Calculated properties

1. free-standing HfO2 slab (parent phase: monoclinic P21/c, orientation: (-111), cation layers: 6), In-doped in the first subsurface cation layer, 2 In on Hf sites and 1 oxygen vacancy per 44 Å², unpassivated: r2SCAN+rVV10 (remark: this method missed its lab check) segregation energy from the film's middle (negative if favorable) -0.085 eV per In